First-principles data

Formula & Space group & Case & Theory & Remark & Result \\
\hline
4H-SiC & P63mc & C on Si's site next to a vacancy of Si, 4H polytype, charge -3, spin 1/2, on the hexagonal site of Si and the quasi-cubic site of Si, about Cs symmetry, nucleus: C with 1 C at 1.69 Å and 3 Si at 1.92 to 1.95 Å, 2.74 Å from the atom with the most spin & r2SCAN on HSE06 geometries & in a test radical the isotropic part was over 25% off the all-electron value & A_iso(¹³C) 25.7 MHz; dipolar part of the ¹³C hyperfine interaction, (A∥ − A_iso)/2 4.59 MHz \\
carbon & Fd-3m & magnesium at a substitutional site (Mg_C), charge +1, spin 3/2, about Td symmetry, nucleus: C with 4 C at 1.52 to 1.54 Å, 3.69 Å from the atom with the most spin, mean of 12 alike & DD-PBE0 on HSE06 geometries & - & A_iso(¹³C) 1.83 MHz; dipolar part of the ¹³C hyperfine interaction, (A∥ − A_iso)/2 0.58 MHz; net unpaired spin inside the atomic Voronoi polyhedron 0.010 electrons \\